[rMGGAC] C2H4N2Te2 (No. 14): theoretical minimum direct energy gap = 1.523 eV
[DD-PBE0] Lu3O4At (No. 123): theoretical minimum direct energy gap = 2.761 eV